When H2O adsorbed on a full inhibitor layer of N,N-dimethylaniline (bound by PhNMe2 → C8H10N* + ½ H2; 2.0 per nm²) on bare (110) face of tungsten (1.48 nm² periodic slab model) is calculated with r2SCAN+rVV10, the minimum adsorbate–surface H–H distance is 2.11 angstrom and the net charge of the adsorbed molecule by Bader charge analysis is -0.01 e. We ran r2SCAN+rVV10 on tricarbonyl(2,3-dimethylbutadiene)ruthenium adsorbed on hydroxylated rutile SnO2(110) with terminal and bridging OH at 4.7 and 4.7 per nm² respectively (1.29 nm² periodic slab model) (remark: sensitive to the slab's thickness) and found that its minimum adsorbate–surface H–H distance is 2.08 angstrom and its net charge of the adsorbed molecule by Bader charge analysis is 0.02 e. We ran r2SCAN+rVV10 on H2 adsorbed on amorphous MoO3 with 4.1 OH per nm² (a model of molybdenum's native oxide), carrying the product of Mo(MeCp)(CO)2(NO) → Mo(MeCp)(CO)(NO)* + CO (1.46 nm² periodic slab model) (remark: one patch of a glass that a learned potential made; the precursor's own reaction is doubtful) and found that its minimum adsorbate–surface H–H distance is 2.27 angstrom and its net charge of the adsorbed molecule by Bader charge analysis is 0.01 e. We ran r2SCAN+rVV10 on H2 adsorbed on a full inhibitor layer of ethanol (bound by EtOH + OH* → C2H5O* + H2O; 4.7 per nm²) on non-crystalline Ta2O5 with 4.7 surface OH groups per square nanometer (1.27 nm² periodic slab model) (remark: one patch of a glass that a learned potential made; the slab has a lower form) and found that its minimum adsorbate–surface H–H distance is 2.27 angstrom and its net charge of the adsorbed molecule by Bader charge analysis is 0.00 e. We ran r2SCAN+rVV10 on tetrakis(dimethylamido)hafnium adsorbed on a full inhibitor layer of CF3COOH (bound by CF3COOH + OH* → C2O2F3* + H2O; 4.2 per nm²) on non-crystalline HfO2 with 6.7 surface OH groups per square nanometer (1.19 nm² periodic slab model) (remark: one patch of a glass that a learned potential made) and found that its minimum adsorbate–surface H–H distance is 1.83 angstrom and its height of the precursor Hf atom above the topmost heavy atom of the undisturbed layer is 1.8 angstrom. We ran r2SCAN+rVV10 on H2 adsorbed on amorphous Al2O3 with 7.2 OH per nm², carrying the product of O-H* + RuCpEt(CO)2 → O-RuEt(CO)2* + CpH (1.11 nm² periodic slab model) (remark: one patch of a glass that a learned potential made; the precursor's own reaction is doubtful; the slab has a lower form) and found that its minimum adsorbate–surface H–H distance is 2.35 angstrom and its net charge of the adsorbed molecule by Bader charge analysis is 0.00 e. When H2 adsorbed on disordered RuO2 layer on Ru(0001), with 3.8 OH per nm² (a model of ruthenium's native oxide), carrying the product of MoCl5 → MoCl4* + Cl* (1.57 nm² periodic slab model) is calculated with r2SCAN+rVV10 (remark: a structure isn't fully relaxed; one patch of a glass that a learned potential made; the precursor's own reaction is doubtful), the minimum adsorbate–surface H–H distance is 2.16 angstrom and the net charge of the adsorbed molecule by Bader charge analysis is 0.00 e. When H2 adsorbed on a full inhibitor layer of pivalic acid (bound by tBuCOOH → C5H9O* + O* + ½ H2; 2.6 per nm²) on bare (110) face of molybdenum (1.54 nm² periodic slab model) is calculated with r2SCAN+rVV10, the minimum adsorbate–surface H–H distance is 2.48 angstrom and the net charge of the adsorbed molecule by Bader charge analysis is 0.00 e. When H2 adsorbed on AlN(0001), with NH2 on three in four of the top Al atoms and NH3 on the rest, carrying the product of Mo(C6H6)2 → Mo(C6H6)* + C6H6 (1.00 nm² periodic slab model) is calculated with r2SCAN+rVV10 (remark: the polar slab has an unscreened field; the precursor's own reaction is doubtful), the minimum adsorbate–surface H–H distance is 2.38 angstrom and the net charge of the adsorbed molecule by Bader charge analysis is 0.00 e. When H2 adsorbed on a full inhibitor layer of ethanol (bound by EtOH → C2H5O* + H*; 5.1 per nm²) on clean TiSi2(001) with the C54 structure (1.57 nm² periodic slab model) is calculated with r2SCAN+rVV10 (remark: the reference surface relaxed to a lower form; the slab has a lower form), the minimum adsorbate–surface H–H distance is 2.78 angstrom and the net charge of the adsorbed molecule by Bader charge analysis is 0.00 e. When H2 adsorbed on methylated amorphous SiO2 (a model of SiOCH), with 2.8 Si-CH3 and 1.4 OH per nm², carrying the product of O-H* + Mo(C6H6)2 → O-Mo(C6H6)(C6H6·H)* (1.45 nm² cell) is calculated with r2SCAN+rVV10 (remark: one patch of a glass that a learned potential made; the slab may have a lower form), the minimum adsorbate–surface H–H distance is 2.39 angstrom and the net charge of the adsorbed molecule by Bader charge analysis is 0.00 e. We ran r2SCAN+rVV10 on (cyclopentadienyl)tris(dimethylamido)hafnium adsorbed on fully H-covered 4H-SiC(0001) with one adatom on each top Si site (0.98 nm² periodic slab model) (remark: on the hexagonally stacked one of this polytype's two terraces) and found that its minimum adsorbate–surface H–H distance is 2.26 angstrom and its net charge of the adsorbed molecule by Bader charge analysis is -0.01 e.